We ran GGA-PBEsol on the band of the Si-N stretch of NH2 bonded to Hf and Si (mixed with the motion of the slab's own bonds; 5 modes per cell) at the reacting site before the step N-HfCl3* + N2H4 → N-HfCl2(NHNH2)* + HCl (earlier: HfCl4 binds at N-H and loses Cl as HCl) on β-Si3N4(0001) with 6.0 NH2 and 6.0 NH per nm² (1.5 nm² cell) and found that its mean length of the stretching bonds is 1.764 Å.